Computed values

At the DD-PBE0 on HSE06 geometries level, an O$_\text{C}$-S$_\text{C}$ pair in cubic C (carbon) (Fd$\bar{3}$m) (charge +1, spin 1/2, about Cs symmetry, nucleus: S with 3 C at 1.68 to 1.72 Å, part of the defect, 2.71 Å from the atom with the most spin) shows a quadrupole coupling constant (QCC) eQV_zz/h for sulfur-33 of 42.8 MHz and a Voronoi spin population of the atom of 0.021 electrons. At the PBEsol on HSE06 geometries level, S on O's site next to W on Hf's site in monoclinic HfO2 (P21/c) (charge -1, spin 3/2, on the O site with 3 Hf at a mean 2.08 Å, about C1 symmetry, nucleus: S with 1 W at 2.29 Å and 2 Hf at 2.40 to 2.49 Å, part of the defect, 2.29 Å from the atom with the most spin) shows a quadrupole coupling constant (QCC) eQV_zz/h for sulfur-33 of -4.53 MHz and a Voronoi spin population of the atom of 0.097 electrons.